First-principles data

compound & symmetry & system & method & remark & result \\
\hline
diamond cubic Si & Fd-3m & Ge on Si's site next to Te on Si's site, net spin 1 μB at charge +1 and 0 μB at charge 0 & DD-r2SCAN & depends on the cell's size & configuration-coordinate difference ΔQ between the q = +1 and q = 0 equilibrium geometries 0.41 amu^½ Å; largest atom displacement on changing charge state, +1/0 0.04 Å \\
m-zirconium oxide & - & interstitial F atom next to a Nb atom occupying a Zr lattice site (F$_{i}$–Nb$_{Zr}$), charge +1, spin 1/2, about C1 symmetry, nucleus: O with 3 Zr at 2.07 to 2.17 Å and 1 O at 2.25 Å, 2.25 Å from the atom with the most spin & PBEsol on HSE06 geometries & a lower, rearranged state exists & Fermi contact hyperfine coupling a$_{iso}$ of ¹⁷O -35.5 MHz; electron–nuclear dipolar coupling constant T for ¹⁷O (A∥ = A$_{iso}$ + 2T) -35.4 MHz; ¹⁷O quadrupole coupling constant -3.16 MHz; spin density integrated over the atom's Voronoi cell 0.224 electrons \\
an extra In atom in amorphous Ta3N5 & - & mean over cells' lowest sites & DFT-r2SCAN & not checked against measurements; a learned potential made the glass; charge or spin leaves the guest in some cells; a charge between them is left out, as it didn't stay on the guest & trap level E$_t$ − E$_v$ (3+/+) 1.34 eV \\
hexagonal lanthanum(III) oxide & P-3m1 & Sr atom occupying a La lattice site next to an Al atom occupying a La lattice site (SrLa–AlLa), charge 0, spin 1/2, about C1 symmetry, nucleus: La with 7 O at 2.36 to 2.78 Å, 2.71 Å from the atom with the most spin & r2SCAN on HSE06 geometries & a lower, rearranged state exists; the isotropic part lacks core polarization & isotropic HFCC for lanthanum-139 -13.7 MHz; anisotropic ¹³⁹La hyperfine coupling constant b (A∥ = a + 2b) -1.52 MHz \\
Si on Sn's site in free-standing monolayer SnO & - & - & rev-vdW-DF2 & the same atoms are lower as another defect; not checked against measurements & formation energy when neutral (from diamond-structure Si and α-Sn) -0.50 eV \\
RuO2 & P42/mnm & rutile-type structure, in tension along [100], other stresses relaxed & DFT-r2SCAN & run without spin, though a magnetic state lies lower at the highest stress & minimum phonon frequency over q-points commensurate with a small supercell at a tensile strain of 15% (excluding acoustic modes at Γ, imaginary given as negative) 1.99 THz \\
the reaction TaCp(CO)4(g) + 2 SiH4(g) → TaSi2(s) + 5/2 C2H4(g) + 4 CO(g) + 3/2 H2(g) & - & - & ωB97M(2) with measured sublimation enthalpies and rev-vdW-DF2's formation energy of the solid & the same calculation in ωB97M-V missed its lab check & ΔH$_r$ at 298 K 1.18 eV \\
amorphous In-Zn oxide (In:Zn = 5:1) & - & Zn atom (bonded to 4 O; to 5 O without the defect; 3.75 Å from the defect) at interstitial H (charge -1; as a hydroxyl; nearest metals Zn at 2.2 Å, In at 2.4 Å, In at 2.5 Å, In at 2.7 Å and In at 3.1 Å) & LAK on r2SCAN geometries & such values missed their lab check; a learned potential made the glass; the structure isn't a minimum in HSE06; it may ionize in a larger cell; metals trap two of the electrons, and in HSE06 such forms are almost never as stable as charge +1; includes a lasting rearrangement of the glass & ⁶⁷Zn quadrupolar coupling constant C_Q 19.2 MHz \\
4H-SiC(000-1) terminated by one H per top-layer C atom, after adsorption of 6.1 H nm⁻² & - & reaction 1/2 H2(g) → H(surface), 0.98 nm² cell & (RPA+rSE)@PBEsol//r2SCAN+rVV10 & r2SCAN+rVV10 missed its lab check on metals; a rebuilt layer, which a real surface needn't reach; on the hexagonally stacked one of this polytype's two terraces & mean energy change of the reaction on going from zero to this coverage 0.10 eV \\
substitutional F on the O site in amorphous In-Zn-O (In:Zn = 1:3) & - & at an O site originally bonded to Zn at 2.02 Å, In at 2.11 Å, In at 2.11 Å, In at 2.45 Å & DFT-r2SCAN & a learned potential made the glass; not checked against measurements; one site in one model & Fermi level, counted upwards from the conduction band minimum, at which the ion takes two electrons and parts into a neutral O vacancy and a distant ion (charge +1) 1.20 eV \\
hydroxylated (-111) surface of monoclinic HfO$_2$ with 2.3 terminal OH/nm² and 2.3 bridging OH/nm² & - & band of the antisymmetric Ti-Cl stretch of Cl bonded to Hf and Ti (mixed with the antisymmetric Hf-O stretch of OH bonded to two Hf; one mode per cell) at the reacting site after the step O-H* + TiCl4 → O-TiCl3* + HCl, 1.3 nm² cell & DFT-PBEsol & not checked against measurements; the product may have lower forms; less sure, as it couples to atoms that were held; rough, from few k-points & total in-plane IR intensity per cell (both components added) 12 km/mol \\
(3OH + H$_2$O)/AlN(0001) with one adsorbate on each top-layer Al & - & O atom (in C2H3O2; bonded to C, and to Al of the surface) of reacted acetic acid (split into C2H3O2 (on Al) and H (on O)), coverage 1.00 per nm² & PBEsol ΔSCF on r2SCAN+rVV10 geometries & not checked against measurements; the slab has an unscreened polarization field; the surface is metastable, as it has a lower form; other products may be lower & O 1s XPS chemical shift referenced to the O atom bonded to C in the free AcOH molecule -0.97 eV \\
Si$_{0.5}$Ge$_{0.5}$(100) passivated with OH on the Si end and H on the Ge end of every dimer, switching sides from one dimer to the next in the row & - & O atom (in CO; bonded to C) of reacted CO (inserted into a surface Ge-Si bond), coverage 0.82 per nm² & PBEsol ΔSCF on r2SCAN+rVV10 geometries & one random arrangement of the alloy; other products may be lower; less sure, as electrons probably drifted into a level that the hole pulls down & O 1s BE (vs. E$_{vac}$ of the adsorbate-free surface, one-point calibration to experiment) 535.41 eV \\
amorphous-phase GeSe$_2$ & - & reaction Se-Se + CH3OH → Se-OCH3 + H-Se of one molecule with one Se-Se bond, mean over 3 typical bonds & r2SCAN+rVV10 & barely checked against measurements; a learned potential made the glass; probably about 0.2 eV too low, to judge by coupled cluster on molecules & activation energy E$_a$ from the lowest-energy pre-reaction state at the bond 2.44 eV \\
F-covered monoclinic ZrO$_2$(-111), 18.0 F atoms/nm² & - & reaction Zr(OCH3)* + F* + CH3OH(g) → Zr(OCH3)2* + HF(g) at a top Zr atom (originally bonded to 6 F; already out on the surface, 6.4 Å from its lattice site), in a rebuilt form of the surface, 1.33 nm² cell & r2SCAN+rVV10 & not checked against measurements; includes a rearrangement of the surface; the surface has many rebuilt forms, and lower ones may exist; the surface is metastable, as it has a lower form & reaction energy of the ligand's uptake -0.02 eV \\
the gas-phase ligand exchange Ru(C2H5)Cp(CO)2 + GeH4 → RuHCp(CO)2 + GeH3CH2CH3 & - & - & r2SCAN-D4//ωB97X-D3(BJ) & not checked against measurements; part of the path wasn't followed, so the barrier may be higher & activation enthalpy at 298 K relative to the separated reactants on the singlet surface 177.5 kJ mol⁻¹ \\
amorphous In-Ga oxide (In:Ga = 1:5) & - & O atom (bonded to 3 Ga at 1.83 to 1.96 Å), defect-free, quenched sample 6 & LAK on r2SCAN geometries & such values missed their lab check; a learned potential made the glass & ¹⁷O C_Q 5.71 MHz \\
single extra Ni atom in B- and P-containing silicate glass (BPSG) with 3 B and 2 P per 14 Si & - & charge +1, Fermi level at mid-gap, mean over cells' lowest sites & HSE06 on r2SCAN geometries & not checked against measurements; the glass is a bond-switching model & solution energy relative to a free Ni atom -2.92 eV \\
amorphous GeS2 & - & one triplet O2 molecule, at one cell's lowest site, centred 3.28 Å from the nearest atom of the undisturbed glass, closest contact O to S 3.15 Å & r2SCAN on r2SCAN+rVV10 geometries & not checked against measurements; a learned potential made the glass; the search can miss sites where the gas takes an electron or reacts & E(host + dissolved gas) − E(host) − E(free gas) -0.06 eV \\
diamond (carbon) & - & Si substitutional next to a N substitutional (SiC–NC), charge -1, Cs symmetry & DFT-r2SCAN & - & average N–C bond length over 2 bonds to the defect N 1.380 Å; bond length r(Si–N) in the defect centre 1.616 Å; total spin moment m$_{spin}$ 0 μ_B \\
OH-terminated α-cristobalite SiO$_2$(101) with 4.9 single Si-OH groups per nm² & - & band of the antisymmetric deformation of CH3 bonded to N (8 modes per cell) at the reacting site after the step Hf-O-H* + SiH(NMe2)3 → Hf-O-SiH(NMe2)2* + HNMe2 (earlier: HfCl4 binds at O-H and loses Cl as HCl, then H2O replaces the grafted group's Cl with OH, releasing HCl (three times)), 1.6 nm² cell & r2SCAN+rVV10 & not checked against measurements; the product may have lower forms & surface-normal component of the infrared intensity per cell 19 km/mol \\
PtAl2 & Fm-3m & Ni on Al's site & optB86b-vdW on r2SCAN geometries & not checked against measurements & heat of solution of nickel (references: bulk Ni and bulk Al) 1.39 eV \\
niobium(III) nitride & Fm-3m & in shear on (111) along [1-10], other stresses relaxed & RPBE & in r2SCAN the structure is unstable, or nearly so, even before it's strained & τ$_{true}$(γ = 1.4%) 1.78 GPa; τ$_{true}$(γ = 3.5%) 4.72 GPa; τ$_{true}$(γ = 7%) 9.28 GPa; τ$_{true}$(γ = 8.8%) 11.1 GPa; τ$_{true}$(γ = 9.6%) 11.7 GPa; τ$_{true}$(γ = 10.5%) 12.1 GPa \\
bare amorphous Al2O3 & - & one impact of a neutral 15 eV Ar atom, incident along the normal, aimed at a point 0.1 Å from the highest atom, which is O, on a line that passes 0.10 Å from O at the top and 1.49 Å from Al 0.5 Å below the top, slab at 0 K & PBEsol on r2SCAN geometries & not checked against measurements; one trajectory, not a mean; a learned potential made the glass & lasting change in total energy on going from the undisturbed target and free incident particle to the relaxed target plus any departed particles at rest 1.65 eV \\
amorphous mixed oxide of indium, gallium and zinc in the atomic proportions 2:3:1 & - & O atom (bonded to 2 In and 1 Ga at 1.84 to 2.10 Å), defect-free, quenched sample 6 & r2SCAN with semicore states & such values missed their lab check; a learned potential made the glass & ¹⁷O C_Q 5.18 MHz \\
aqueous [TiO(C2H5NO2)2(H2O)3]²⁺ & - & distorted octahedral, singlet, ligand bound by 2 carboxyl O, protonated at amine N ×2; ligand, in any protonation state: glycinate & B3LYP-D4/C-PCM with no outer waters & - & bond distance from titanium to the nearest carboxyl oxygen of the ligand 2.002 Å; largest distance from Ti to a coordinated carboxyl O atom 2.239 Å; r(Ti-oxo) 1.634 Å; shortest Ti–O$_w$ bond distance 2.057 Å; longest Ti–OH2 bond length 2.125 Å \\
amorphous-phase As$_2$Se$_3$ & - & one triplet O2 molecule, at one cell's bottleneck, centred 1.95 Å from the nearest atom of the undisturbed glass, closest contact O to As 2.74 Å & r2SCAN+rVV10 & not checked against measurements; a learned potential made the glass; the search can miss sites where the gas takes an electron or reacts; the top is approximate, as no saddle converged & permeation activation energy E$_P$ (maximum along the most favorable pathway through the glass, measured from the free gas) 0.67 eV; diffusion barrier (highest point on the lowest-barrier path through the glass, relative to the lowest-energy site) 0.85 eV; ZPE correction to the activation energy of permeation 0.02 eV \\
amorphous mixed oxide of indium, gallium and zinc in the atomic proportions 5:1:6 & - & Zn atom (bonded to 3 O and 1 H; to 3 O without the defect; 2.08 Å from the defect) at an O vacancy holding two H (charge 0; as two H on metals; the missing O was bonded to 4 Zn; nearest metals Zn at 1.9 Å, Zn at 1.9 Å, Zn at 1.9 Å, Zn at 2.2 Å and Ga at 3.5 Å) & DFT-r2SCAN & such values missed their lab check; a learned potential made the glass & ⁶⁷Zn quadrupolar coupling constant C_Q 46.8 MHz; EFG asymmetry parameter η 0.31 \\
amorphous-phase CaMgSi$_2$O$_6$ & - & one H2 molecule, at one cell's bottleneck, in a ring of 1 Ca, 2 Mg, 2 Si and 5 O atoms, centred 1.73 Å from the nearest atom of the undisturbed glass, closest contact H to O 1.81 Å, at the transition state & r2SCAN+rVV10 & a learned potential made the glass & highest harmonic normal-mode frequency of the gas species with the glass network fixed 4320 cm-1; rigid-host harmonic frequency ω of guest mode 2 (in descending order of frequency) 1170 cm-1; 3rd highest harmonic eigenfrequency of the guest with the glass immobilised 1090 cm-1; 4th highest harmonic vibrational wavenumber of the guest in the rigid glass 760 cm-1; 5th highest harmonic vibrational wavenumber of the guest in the rigid glass 520 cm-1 \\
Mg on Hf's site near the interface of amorphous HfO2 on amorphous InGaZn4O7 & - & 0.7 Å into the amorphous HfO2 from interface 1, at a site bonded to 5 O & DFT-HSE06 & one site in one model; a metastable level; involves a charge at which the stack's own anions bond to each other; this method missed its lab check & E$_t$ − E$_v$ (+1/0), a-InGaZn$_4$O$_7$ 1.23 eV; conduction band minimum of amorphous InGaZn$_4$O$_7$ minus the (+1/0) charge transition level 1.25 eV; E$_t$ − E$_v$ (+1/0), a-HfO$_2$ 0.95 eV; conduction band minimum of amorphous HfO$_2$ minus the (+1/0) charge transition level 4.60 eV; E$_t$ − E$_v$ (0/-1), a-InGaZn$_4$O$_7$ 1.88 eV; conduction band minimum of amorphous InGaZn$_4$O$_7$ minus the (0/-1) charge transition level 0.59 eV \\
neutral hydrolysis of the B–O bond of the borosilicate glass model cluster B(OH)$_2$–OSi(OH)$_3$ in water & - & no further explicit waters, etchant at 1 mol/L, direct path with no adduct & PBE0-D3(BJ)/SMD//B3LYP-D4 & this method missed its lab check & Gibbs free energy of association of the separated reactants into the reactant complex at 25 °C 5.2 kJ mol⁻¹; free-energy level of the transition state relative to the separated reactants, B-O bond making with B-O scission and H transfer, 25 °C 139.7 kJ mol⁻¹; relative Gibbs energy of the post-reaction complex (25 °C, separated reactants as zero) 3.5 kJ mol⁻¹ \\
RuH$_2$(PF$_3$)$_4$ on Al-terminated RuAl(100) with 1.9 preadsorbed CH$_3$CH(CH$_2$)CH$_3$ per nm² & - & 1.61 nm² cell & optB88-vdW//rev-vdW-DF2 & the same calculation in rev-vdW-DF2 missed its lab check on clean surfaces; an adsorbed state may be short-lived & ΔE$_{ads}$ (negative for stable adsorption) -1.20 eV \\